Computed values

Calculations on A15 V3Ir in Pm-3n with PBE yield an electronic density of states near the Fermi level (within about 0.2 eV) of 0.689 states/eV per atom.
Calculations on L12 TaIr3 in Pm-3m with vdW-DF2 yield an electronic density of states near the Fermi level (within about 0.2 eV) of 0.355 states/eV per atom and a Fermi velocity averaged over the Fermi surface of 6.375 10⁵ m/s.
With AM05, we obtain for LiCu2Ge in Fm-3m an electronic density of states near the Fermi level (within about 0.2 eV) of 0.228 states/eV per atom and a Fermi velocity averaged over the Fermi surface of 10.97 10⁵ m/s.
Calculations on YGa2 in P6/mmm ((0001)-plane biaxial strain: +2.4%) with r²SCAN yield an electronic density of states near the Fermi level (within about 0.2 eV) of 0.459 states/eV per atom, a Fermi velocity averaged over the Fermi surface of 6.229 10⁵ m/s, a polarization-averaged intraband plasma energy of 5.045 eV, an unscreened plasma energy in the basal plane of 4.947 eV, a Drude plasma energy ħω_p along the c axis of 5.236 eV and a ρ0λ averaged over transport directions of 12.91 10⁻¹⁶ Ω m².
Calculations on delta′-NbN (P = 4 GPa) with PW91 yield an electronic density of states near the Fermi level (within about 0.2 eV) of 0.196 states/eV per atom and a Fermi velocity averaged over the Fermi surface of 4.782 10⁵ m/s.
Calculations on beta-tin Si in I41/amd with r²SCAN yield an electronic density of states near the Fermi level (within about 0.2 eV) of 0.331 states/eV per atom, a Fermi velocity averaged over the Fermi surface of 13.32 10⁵ m/s, a polarization-averaged intraband plasma energy of 10.62 eV, an unscreened plasma energy in the basal plane of 10.47 eV, a Drude plasma energy ħω_p along the c axis of 10.93 eV and a ρ0λ averaged over transport directions of 6.480 10⁻¹⁶ Ω m².
Calculations on AuGa in P2_13 (lattice parameters set to PdGa values) with LDA (remark: doubtful) yield an electronic density of states near the Fermi level (within about 0.2 eV) of 0.255 states/eV per atom.
Calculations on Hf2CO in R3m with PBEsol yield an electronic density of states near the Fermi level (within about 0.2 eV) of 0.393 states/eV per atom, a polarization-averaged intraband plasma energy of 3.787 eV, an unscreened plasma energy in the basal plane of 3.669 eV, a Drude plasma energy ħω_p along the c axis of 4.014 eV, a ρ0λ averaged over transport directions of 16.79 10⁻¹⁶ Ω m² and a bulk resistivity × MFP, basal plane of 18.59 10⁻¹⁶ Ω m².
Calculations on InP3 in R-3m with PBEsol yield an electronic density of states near the Fermi level (within about 0.2 eV) of 0.126 states/eV per atom.
With PBE, we obtain for hexagonal NbB2 (P = 4 GPa) an electronic density of states near the Fermi level (within about 0.2 eV) of 0.346 states/eV per atom and a Fermi velocity averaged over the Fermi surface of 8.157 10⁵ m/s.
Calculations on HfTaCN in P4/mmm with PBEsol yield an electronic density of states near the Fermi level (within about 0.2 eV) of 0.302 states/eV per atom, a Fermi velocity averaged over the Fermi surface of 9.319 10⁵ m/s, a polarization-averaged intraband plasma energy of 7.927 eV, an unscreened plasma energy in the basal plane of 7.697 eV, a Drude plasma energy ħω_p along the c axis of 8.366 eV and a ρ0λ averaged over transport directions of 7.433 10⁻¹⁶ Ω m².
With r²SCAN, we obtain for TiGa in Pm-3m an electronic density of states near the Fermi level (within about 0.2 eV) of 1.088 states/eV per atom, a Fermi velocity averaged over the Fermi surface of 2.997 10⁵ m/s, a polarization-averaged intraband plasma energy of 4.925 eV and a ρ0λ averaged over transport directions of 8.001 10⁻¹⁶ Ω m².